| Formula | Case | Functional | Remark | Mean energy of the second-lowest majority-spin Nb d level in the conduction band (above the valence band edge) [eV] | Bottom of the second-lowest majority-spin Nb d level in the conduction band (above the valence band edge) [eV] | Top of the second-lowest majority-spin Nb d level in the conduction band (above the valence band edge) [eV] | Filling of the second-lowest majority-spin Nb d level in the conduction band [%] | Share on Nb of the second-lowest majority-spin Nb d level in the conduction band [%] |
|---|---|---|---|---|---|---|---|---|
| In2O3 (space group Ia-3) with 6.25% of the In atoms replaced by Nb (1.9×10²¹ cm⁻³) | periodic array of neutral dopants, site beside 6 O, at the undoped r2SCAN lattice, site symmetry 2, no spin-orbit coupling | TASK on r2SCAN geometries | not checked against measurements; another form is close in energy, and other methods may prefer it | 4.62 | 4.57 | 4.72 | 0.0 | 70 |
| crystalline InGaZnO4 (R3m) at a substitutional Nb doping level of 3.1×10²¹/cm³ (Zn-site fraction 25%) | crystal with Ga and Zn in separate layers, periodic array of neutral dopants, at the undoped r2SCAN lattice, no spin-orbit coupling | TASK on r2SCAN geometries | not checked against measurements; the valence band edge is ill-defined | 5.40 | 5.11 | 5.60 | 0.0 | 63 |